First-principles data

| Crystal | Case | Method | Remark | log10 of the rate constant from the adsorbed state in s⁻¹ at 250 °C |
|---|---|---|---|---|
| NH2/H-terminated Si(100)-(2×1) (one of each per dimer, all NH2 on the same side of the dimer row) | reaction Si-H* + Ru(dmbd)(CO)3 → Si-Ru(CO)3(dmbd·H)* (Ru(dmbd)(CO)3 = tricarbonyl(2,3-dimethylbutadiene)ruthenium), 1.18 nm² cell, gas at 10 Pa | transition-state theory on ωB97M-V//r2SCAN+rVV10 | r2SCAN+rVV10 missed its lab check on sticking probabilities; the saddle may be that of another motion; with estimated vibrations | -3.9 |